Calculated properties

tantalum disilicide (TaSi₂) in P6₂22, Cl at an interstitial site, HCl and H₂ partial pressures of 1 bar each, compound formation neglected by PBEsol on rescaled r2SCAN geometries (remark: not checked against measurements) => common logarithm of the equilibrium Cl-to-host atom ratio in solid solution at 100 °C -102.4, common logarithm of the equilibrium Cl-to-host atom ratio in solid solution at 400 °C -59.0, common logarithm of the equilibrium Cl-to-host atom ratio in solid solution at 800 °C -38.8
niobium subnitride (Nb₂N) in P3̄1m, Cl at an interstitial site, host N forced off its site and replaced there by Cl, exposed to 1 bar Cl₂ gas, compound formation suppressed by r2SCAN+rVV10 on rescaled r2SCAN geometries (remark: not checked against measurements; the lowest interstitial has a host atom off its site, which may take a high barrier to reach; in the undisturbed crystal it would dissolve less, bind to vacancies more strongly and perhaps move faster) => common logarithm of the equilibrium Cl-to-host atom ratio in solid solution at 100 °C -52.7, common logarithm of the equilibrium Cl-to-host atom ratio in solid solution at 400 °C -31.4, common logarithm of the equilibrium Cl-to-host atom ratio in solid solution at 800 °C -21.4